With r2SCAN ΔSCF on r2SCAN+rVV10 geometries, we obtain for a surface O atom (bonded to Si, and to Ga of the adsorbate; 0.3 Å below the adsorbate-free surface's top heavy atom) beside the adsorbed product of the step O-GaMe2* + H2O → O-GaMe(OH)* + CH4 (earlier: GaMe3 binds at O-H and loses Me as CH4) on α-cristobalite SiO2(101) with 4.9 single silanols per nm² (coverage 0.61 per nm²) (remark: its lab check passed, but had no case like this; the product may have lower forms) an E<sub>B</sub>(O 1s) (adsorbate-free surface E<sub>vac</sub> = 0, calibrated to one experimental line) of 536.70 eV, a ΔE<sub>B</sub>(O 1s) relative to the substrate line of -1.27 eV, an initial-state O 1s chemical shift referenced to the substrate signal of -0.94 eV and an O 1s final-state shift vs. the substrate line of -0.33 eV.